Computed values

At the r²SCAN level, an O atom (bonded to 2 Ga and 1 Zn; 3.42 Å from the defect) at interstitial H (charge -1; as a hydroxyl; nearest metals Ga at 2.3 Å, Zn at 2.6 Å, In at 2.8 Å, In at 2.8 Å and Zn at 2.9 Å) in amorphous InGaZnO4 of low density (5.53 g/cm³) (remark: such values missed their lab check; a learned potential made the glass; it may ionize in a larger cell; metals trap two of the electrons, and in HSE06 such forms are almost never as stable as charge +1; includes a lasting rearrangement of the glass; the sign means little, as η is near 1) shows an oxygen-17 quadrupolar coupling C_Q of 2.66 MHz and a quadrupole asymmetry parameter η of 0.94.